crystal	case	method	remark	result
unsaturated bond on a Si atom bonded to three other Si atoms, close to the interface of HfO2 on Si(001)	0.7 Å into the Si from interface 2, the lower (001) face of Si against HfO2, total charge 0, reaction: Si-H → bare Si + H on a nearby anion	HISS	one path at one site in one model; the same calculation in HSE06 missed its lab check	forward barrier height 1.46 eV
SiO2 on Si0.75Ge0.25(110) coherently strained to Si	Si dangling bond (backed by three Si, a centre of the Pb family) near the interface, 0.7 Å into the Si0.75Ge0.25 from interface 2, total charge 0, reaction: Si-H → H in one of that atom's back bonds	HISS	one path at one site in one model; the same calculation in HSE06 missed its lab check	forward barrier height 2.16 eV
O vacancy near the amorphous Hf0.5Zr0.5O2/amorphous SiO2 interface	1.9 Å into the amorphous SiO2 from interface 1, total charge 0, reaction: Si-Si + H2 → Si-H + H-Si	r2SCAN+rVV10	one path at one site in one model; may include a change elsewhere in the stack; not checked against measurements	forward barrier height 2.71 eV; reverse barrier 2.05 eV; reaction energy, ΔE 0.65 eV
a regular C-O bond near the interface of SiO2 on 4H-SiC(1-100)	0.4 Å into the amorphous SiO2 from interface 1, total charge 0, reaction: C-O + HF → C-F + H-O	RPBE	one path at one site in one model; may include a change elsewhere in the stack; not checked against measurements	forward barrier height 1.76 eV; reverse barrier 0.74 eV; reaction energy, ΔE 1.02 eV
Ge dangling bond (O_3≡Ge•) near the nitrided GeO2/Ge(001) interface	5.1 Å into the amorphous GeO2 from interface 1, total charge 0, reaction: Ge• + H2O → Ge-OH + H	HISS	one path at one site in one model; the released atom ends up bonded, not free; an end point may not be fully relaxed; more than one step, with one saddle converged; not checked against measurements	forward barrier height 1.76 eV
Ge dangling bond bonded to two Si atoms and one Ge atom near the interface between SiO2 and fully relaxed Si0.5Ge0.5(001)	0.5 Å into the Si0.5Ge0.5 from interface 2, total charge 0, reaction: Ge• + HCl → Ge-Cl + H	HSE06	one path at one site in one model; a route with other bond changes is lower; the released atom ends up bonded, not free; not checked against measurements	forward barrier height 0.62 eV; reverse barrier 1.24 eV
a Si dangling bond (backed by two O and one Si) near the interface of SiO2 on Si(110)	1.4 Å into the amorphous SiO2 from interface 1, total charge 0, reaction: Si-F + H2O → Si-OH + HF	r2SCAN	one path at one site in one model; a route with other bond changes is lower; not checked against measurements	forward barrier height 1.81 eV
N vacancy near the interface of pseudomorphic Al0.25Ga0.75N on GaN(0001)	6.2 Å into the GaN from interface 2, the N face, (000-1), of GaN against Al0.25Ga0.75N, total charge +1, reaction: the N vacancy + H2 → 2 H on its cations	HISS	one path at one site in one model; not checked against measurements	forward barrier height 0.18 eV; reverse barrier 2.16 eV; reaction energy, ΔE -1.98 eV
non-defective Al-O bond near the Al2SiO5-on-GaN(0001) interface	1.4 Å into the amorphous Al2SiO5 from interface 1, the Ga face, (0001), of GaN against Al2SiO5, total charge 0, reaction: among the atoms of Al-O + HF, a step that breaks O-H, O-Al, O-Al, Al-F, Al-O and Al-F and forms O-H, Al-O, Al-F and Al-O	HSE06	one path at one site in one model; a more direct path may be much lower; an end point may not be fully relaxed; more than one step, with one saddle converged; not checked against measurements	forward barrier height 1.11 eV
non-bridging O bonded to one Si near the a-SiO2/1L MoS2 interface	1.6 Å into the amorphous SiO2 from interface 1, total charge 0, reaction: O-H + H′2 → O-H′ + HH′	HISS	one path at one site in one model; the same calculation in HSE06 missed its lab check	forward barrier height 2.32 eV; reverse barrier 2.31 eV; reaction energy, ΔE 0.00 eV
an N vacancy near the interface of SiO2 on the polar faces of GaN	0.7 Å into the GaN from interface 2, the N face, (000-1), of GaN against SiO2, total charge +2, reaction: H in the N vacancy → the vacancy + H on a nearby anion	HSE06	one path at one site in one model; may include a change elsewhere in the stack; not checked against measurements	forward barrier height 1.47 eV; reverse barrier 1.97 eV; reaction energy, ΔE -0.49 eV
•O=Hf2 center near the interface of a-HfO2 with single-layer WSe2	1.2 Å into the amorphous HfO2 from interface 2, total charge 0, reaction: O-H + H′2 → O-H′ + HH′	RPBE	one path at one site in one model; an end point may not be fully relaxed; more than one step, with one saddle converged; not checked against measurements	forward barrier height 1.03 eV; reverse barrier 1.03 eV
undercoordinated In with one dangling bond, two bonds to P and one to O near the interface of Al2O3-capped, In-terminated InP(001)	0.5 Å into the InP from interface 1, the upper cation-terminated (001) face of InP against Al2O3, total charge 0, reaction: In-H → bare In + H in a nearby bond	HISS	one path at one site in one model; the bonds that change differ from those named; not checked against measurements	forward barrier height 1.60 eV; reverse barrier 0.69 eV; reaction energy, ΔE 0.91 eV
Si dangling bond back-bonded to two Si and one O near the HfSiO4/Si(001) interface	0.6 Å into the Si from interface 2, the lower (001) face of Si against HfSiO4, total charge 0, reaction: Si-H + H′2 → Si-H′ + HH′	RPBE	one path at one site in one model; the same calculation in HSE06 missed its lab check	forward barrier height 1.90 eV; reverse barrier 1.99 eV; reaction energy, ΔE -0.09 eV
an O vacancy near the interface of Si4O5N2 on Si(001)	4.7 Å into the amorphous Si4O5N2 from interface 1, total charge 0, reaction: among the atoms of Si-Si + HF, a step that breaks F-H and forms Si-H and Si-F	RPBE	one path at one site in one model; a more direct path may be much lower; the start is hardly a minimum; may include a change elsewhere in the stack; the reactants have a lower arrangement; no saddle lies above both ends; not checked against measurements	forward barrier height 0.00 eV
C3≡Si• dangling bond near the Al2O3/4H-SiC(0001) interface	0.8 Å into the 4H-SiC from interface 1, the Si face, (0001), of 4H-SiC against Al2O3, total charge 0, reaction: Si• + HCl → Si-Cl + H	LC-ωPBE	one path at one site in one model; the start was held apart, and is no minimum; a doubtful saddle; no saddle lies above both ends; not checked against measurements	forward barrier height 0.00 eV